Calculated properties

Q: What does r2SCAN+rVV10 give for the band of the Hf-O stretch of O bonded to Hf and La (mixed with the Si-O stretch of OH bonded to Hf and Si; one mode per cell) at the reacting site after the step La-O-H* + HfCl4 → La-O-HfCl3* + HCl (earlier: LaCp3 binds at O-H and loses Cp as CpH, then H2O replaces the grafted group's Cp with OH, releasing CpH (twice)) on hydroxylated α-cristobalite SiO₂(101) (single silanols, 4.9 OH/nm²) (slab model with a cell area of 1.6 nm²) (remark: such values missed their lab check in r2SCAN+rVV10; the product may have lower forms)?
A: The harmonic wavenumber is 805 cm-1.